DFT results

compound  case  functional  remark  result
free pair of neutral nickel and tungsten atoms  lowest-lying state found, measured from the free-atom dissociation limit  scalar-relativistic LDA  not checked against measurements; lacks spin-orbit coupling, which matters here  interaction energy at a separation of 1 Å 132.0 eV; interaction energy at a separation of 1.1 Å 77.00 eV; interaction energy at a separation of 1.2 Å 44.20 eV; interaction energy at a separation of 1.3 Å 24.57 eV; interaction energy at a separation of 1.4 Å 12.80 eV; interaction energy at a separation of 1.5 Å 5.654 eV
free pair of neutral antimony and mercury atoms  lowest-lying state found, measured from the free-atom dissociation limit  scalar-relativistic PBE0  not checked against measurements  interaction energy at a separation of 2.6 Å 0.225 eV; interaction energy at a separation of 2.8 Å -0.011 eV; interaction energy at a separation of 3 Å -0.086 eV
an isolated pair of neutral Ar and Xe atoms  lowest electronic state found, relative to the separate atoms  scalar-relativistic CCSD(T)  the same calculation in r2SCAN missed its lab check on noble gases' repulsion below 80 eV  interaction energy at a separation of 0.4 Å 3139.6 eV; interaction energy at a separation of 0.45 Å 2293.5 eV; interaction energy at a separation of 0.5 Å 1728.3 eV; interaction energy at a separation of 0.6 Å 1013.7 eV; interaction energy at a separation of 0.7 Å 616.7 eV; interaction energy at a separation of 0.8 Å 401.8 eV
free pair of neutral silicon and indium atoms  lowest-lying state found, measured from the free-atom dissociation limit  scalar-relativistic ωB97M-V  not checked against measurements  interaction energy at a separation of 0.6 Å 745.7 eV; interaction energy at a separation of 0.7 Å 461.3 eV; interaction energy at a separation of 0.8 Å 284.9 eV; interaction energy at a separation of 0.9 Å 174.7 eV; interaction energy at a separation of 1 Å 109.2 eV; interaction energy at a separation of 1.1 Å 70.04 eV
free pair of neutral potassium and hafnium atoms  lowest-lying state found, measured from the free-atom dissociation limit  scalar-relativistic LDA  not checked against measurements; lacks spin-orbit coupling, which matters here  interaction energy at a separation of 1.6 Å 12.63 eV; interaction energy at a separation of 1.8 Å 5.624 eV; interaction energy at a separation of 2 Å 2.463 eV; interaction energy at a separation of 2.2 Å 1.006 eV; interaction energy at a separation of 2.4 Å 0.256 eV; interaction energy at a separation of 2.6 Å -0.172 eV
an isolated pair of neutral Cr and Mo atoms  lowest electronic state found, relative to the separate atoms  scalar-relativistic MP2  not checked against measurements; less sure, as one determinant describes the pair poorly  interaction energy at a separation of 0.5 Å 1664.3 eV; interaction energy at a separation of 1.6 Å 0.495 eV
an isolated pair of neutral Ti and As atoms  lowest electronic state found, relative to the separate atoms  scalar-relativistic ωB97M-V  not checked against measurements  interaction energy at a separation of 1.2 Å 44.45 eV; interaction energy at a separation of 1.3 Å 28.66 eV; interaction energy at a separation of 1.4 Å 18.08 eV; interaction energy at a separation of 1.5 Å 11.16 eV; interaction energy at a separation of 1.6 Å 6.329 eV; interaction energy at a separation of 1.8 Å 0.875 eV
an isolated pair of neutral Ca and Sn atoms  lowest electronic state found, relative to the separate atoms  scalar-relativistic PBE0  not checked against measurements  interaction energy at a separation of 1.2 Å 76.00 eV; interaction energy at a separation of 1.3 Å 52.09 eV; interaction energy at a separation of 1.4 Å 35.69 eV; interaction energy at a separation of 1.5 Å 24.52 eV; interaction energy at a separation of 1.6 Å 16.93 eV; interaction energy at a separation of 1.8 Å 8.198 eV
free pair of neutral helium and gallium atoms  lowest-lying state found, measured from the free-atom dissociation limit  scalar-relativistic CCSD(T)  not checked against measurements  interaction energy at a separation of 2.2 Å 0.242 eV; interaction energy at a separation of 2.4 Å 0.122 eV; interaction energy at a separation of 2.6 Å 0.057 eV; interaction energy at a separation of 2.8 Å 0.023 eV
free pair of neutral cesium and tungsten atoms  lowest-lying state found, measured from the free-atom dissociation limit  scalar-relativistic r2SCAN  not checked against measurements; lacks spin-orbit coupling, which matters here  interaction energy at a separation of 2 Å 5.523 eV; interaction energy at a separation of 2.2 Å 2.134 eV; interaction energy at a separation of 2.4 Å 0.570 eV; interaction energy at a separation of 2.6 Å -0.234 eV; interaction energy at a separation of 2.8 Å -0.680 eV
free pair of neutral germanium and palladium atoms  lowest-lying state found, measured from the free-atom dissociation limit  scalar-relativistic CCSD(T)  not checked against measurements  interaction energy at a separation of 0.8 Å 412.0 eV; interaction energy at a separation of 0.9 Å 258.8 eV; interaction energy at a separation of 1 Å 163.3 eV; interaction energy at a separation of 1.1 Å 101.0 eV; interaction energy at a separation of 1.2 Å 61.49 eV; interaction energy at a separation of 1.3 Å 36.88 eV
an isolated pair of neutral Kr and In atoms  lowest electronic state found, relative to the separate atoms  scalar-relativistic CCSD(T)  not checked against measurements  interaction energy at a separation of 2.6 Å 0.798 eV; interaction energy at a separation of 2.8 Å 0.398 eV; interaction energy at a separation of 3 Å 0.185 eV; interaction energy at a separation of 3.25 Å 0.055 eV; interaction energy at a separation of 3.5 Å 0.000 eV
an isolated pair of neutral He and Be atoms  lowest electronic state found, relative to the separate atoms  scalar-relativistic PBE0  not checked against measurements  interaction energy at a separation of 0.25 Å 181.4 eV; interaction energy at a separation of 0.3 Å 131.6 eV; interaction energy at a separation of 0.35 Å 97.52 eV; interaction energy at a separation of 0.4 Å 73.16 eV; interaction energy at a separation of 0.45 Å 55.33 eV; interaction energy at a separation of 0.5 Å 42.12 eV
free pair of neutral hydrogen and niobium atoms  lowest-lying state found, measured from the free-atom dissociation limit  scalar-relativistic r2SCAN  not checked against measurements  interaction energy at a separation of 1.2 Å 1.148 eV; interaction energy at a separation of 1.3 Å -0.479 eV; interaction energy at a separation of 1.4 Å -1.524 eV
free pair of neutral beryllium and iridium atoms  lowest-lying state found, measured from the free-atom dissociation limit  scalar-relativistic ωB97M-V  not checked against measurements  interaction energy at a separation of 0.15 Å 8966.3 eV; interaction energy at a separation of 0.2 Å 4942.0 eV; interaction energy at a separation of 0.25 Å 3017.3 eV; interaction energy at a separation of 0.3 Å 1977.9 eV; interaction energy at a separation of 0.35 Å 1348.2 eV; interaction energy at a separation of 0.4 Å 940.9 eV
free pair of neutral niobium and lanthanum atoms  lowest-lying state found, measured from the free-atom dissociation limit  scalar-relativistic Hartree-Fock  not checked against measurements  interaction energy at a separation of 0.35 Å 8724.3 eV; interaction energy at a separation of 0.4 Å 6005.1 eV; interaction energy at a separation of 0.45 Å 4322.9 eV; interaction energy at a separation of 0.5 Å 3205.5 eV; interaction energy at a separation of 0.6 Å 1832.1 eV; interaction energy at a separation of 0.7 Å 1062.5 eV